rhombohedral SbAsTeSe2 [R3m]
functional: r2SCAN+rVV10
modulus of rigidity (G): 23 GPa
modulus of elasticity in tension: 58 GPa

orthorhombic K2PdP2 [Cmcm]
functional: r2SCAN+rVV10
modulus of rigidity (G): 15 GPa
modulus of elasticity in tension: 38 GPa

tetragonal LaPt2B2C [I4/mmm]
functional: r2SCAN+rVV10
modulus of rigidity (G): 84 GPa
modulus of elasticity in tension: 222 GPa

monoclinic Y4HfN5 [C2/m]
functional: r2SCAN
modulus of rigidity (G): 142 GPa
modulus of elasticity in tension: 339 GPa

cubic Nb3Co2Si [Fd-3m], no spin
functional: r2SCAN
modulus of rigidity (G): 68.7 GPa
modulus of elasticity in tension: 186 GPa

Th2CI3 [C2/m]
functional: r2SCAN
modulus of rigidity (G): 9 GPa
modulus of elasticity in tension: 24 GPa

TmSbO4 [P-1]
functional: r2SCAN
modulus of rigidity (G): 76 GPa
modulus of elasticity in tension: 197 GPa

tetragonal AgZn2AlS4 [I-42m]
functional: r2SCAN
modulus of rigidity (G): 28 GPa
modulus of elasticity in tension: 75 GPa

tetragonal Ca6CdMnO8 [P4/mmm]
functional: r2SCAN+U
modulus of rigidity (G): 79 GPa
modulus of elasticity in tension: 195 GPa

tetragonal Ca5Si2Bi [I4/mcm]
functional: r2SCAN
modulus of rigidity (G): 33 GPa
modulus of elasticity in tension: 78 GPa

Mn2CrI4Br2 [C2/m]
functional: r2SCAN
modulus of rigidity (G): 7 GPa
modulus of elasticity in tension: 19 GPa

triclinic Cr8O21 [P1]
functional: r2SCAN
modulus of rigidity (G): 17 GPa
modulus of elasticity in tension: 42 GPa

Hf2InP [P63/mmc]
functional: r2SCAN+rVV10
modulus of rigidity (G): 62 GPa
modulus of elasticity in tension: 159 GPa

orthorhombic ScHf2Sn [Cmcm]
functional: r2SCAN
modulus of rigidity (G): 52 GPa
modulus of elasticity in tension: 130 GPa

monoclinic SrMo2O2(P2O7)2 [P2_1/c]
functional: r2SCAN
modulus of rigidity (G): 37 GPa
modulus of elasticity in tension: 97 GPa

orthorhombic La2Zn5Sn [Cmcm]
functional: r2SCAN
modulus of rigidity (G): 43 GPa
modulus of elasticity in tension: 108 GPa